With RPBE//r2SCAN+rVV10, we obtain for the reaction N(surface) + 3 HF(g) → 3 F(surface) + NH3(g) on GaN(0001) carrying 0.75 F per outermost Ga atom, with 2.9 N/nm² each replaced by 3 F (1.05 nm² cell) (remark: not checked against measurements; a rebuilt layer, which a real surface needn't reach; the polar slab has an unscreened field) a mean differential reaction energy over the range from zero to this coverage of -1.83 eV and an avg. reaction energy, initial coverage 1.9 nm⁻², final coverage as stated of -2.45 eV.